First-principles data

Q: What does r²SCAN give for Se on Ge's site in zinc-blende GeSi (F-43m) (ordered model, charge +1, 1 unpaired electron)?
A: The displacement of Se from the lattice site is 0.00 Å.

Q: What does r²SCAN give for Se on N's site in wurtzite AlN (P63mc) (charge -1)?
A: The displacement of Se from the lattice site is 0.12 Å.

Q: What does r²SCAN give for Se on C's site in 3C-SiC (F-43m) (charge +1, 1 unpaired electron)?
A: The displacement of Se from the lattice site is 0.00 Å.

Task: estimate the r²SCAN result for selenium at the arsenic position (Se_As) in aluminum arsenide (AlAs) (in the q = +1 charge state).
Answer: displacement of Se from the lattice site 0.00 Å

Task: estimate the r²SCAN result for selenium at the oxygen position (Se_O) in magnesium oxide (MgO) (zero net charge).
Answer: displacement of Se from the lattice site 0.00 Å